According to LDA, ZnGaAlS4 [I-4] has a mh* (harmonic average over directions) of 0.467 m_0.

At the HSE06 level, BaBi2HfO6 [R3] (+0.75% shear strain between [0001] and [1-100]) (remark: doubtful) shows a mh* (harmonic average over directions) of 1.949 m_0.

At the PBEsol level, Mn5Fe2Ni7 [P4/mmm] shows a mean atomic volume of 11.6 Å3/atom.

At the vdW-DF2 level, TiCo3B2 [P6/mmm] shows a magnetic moment of 0.00 Bohr magnetons per atom.

According to PET-MAD-S 1.6 (machine-learned potential), Ga3AlP3As [Pmm2] has a Hill shear modulus of 46.54 GPa, a VRH Young's modulus of 115.6 GPa, a ν_VRH of 0.242, an empirical Vickers hardness estimate of 7.028 GPa, a longitudinal sound velocity vl (polycrystalline) of 5.835 km s⁻¹ and a polycrystalline shear wave velocity of 3.406 km s⁻¹.

At the r2SCAN level, TaCoNi2 [Amm2] (remark: doubtful: two programs disagree under PBEsol) shows a 589 nm refractive index of 4.731 and an extinction coefficient κ (λ = 193 nm) of 2.571.

At the PBEsol level, CdSb2 [I4122] shows a C33 of 64.22 GPa, a C44 of 23.66 GPa and a ν_VRH of 0.323.

According to PET-OMat-S (machine-learned potential), L12 FePd3 has a mean atomic volume of 14.7 Å3/atom.

At the MACE-MPA-0 (machine-learned potential) level, Sr2CPNIBr [Pm] shows a Hill shear modulus of 10.56 GPa, a VRH Young's modulus of 28.17 GPa, a ν_VRH of 0.334, a longitudinal sound velocity vl (polycrystalline) of 3.441 km s⁻¹, a polycrystalline shear wave velocity of 1.718 km s⁻¹ and a Debye temperature from elastic constants of 186.6 K.

According to SCAN, alpha-Sn [Fd-3m] (+1.5% shear strain between [001] and [110]) has a mean density of states in a window of roughly ±0.2 eV centred on EF of 0.075 states/eV per atom, an elastic strain energy of 0.460 meV per atom and a shearing stress of 0.351 GPa.

At the LDA level, Fe2Pt [P-3m1] (at 20 GPa) shows a mean density of states in a window of roughly ±0.2 eV centred on EF of 1.380 states/eV per atom, a spin polarization ratio near the Fermi energy of -51.04 % and a largest on-site spin moment of 2.541 μB.

At the MACE-MPA-0 (machine-learned potential) level, KLaSn2O6 [P4/mmm] (-1.2% uniaxial strain along [100]) shows an elastic strain energy of 1.487 meV per atom and a σ (uniaxial, tension positive) of -2.911 GPa.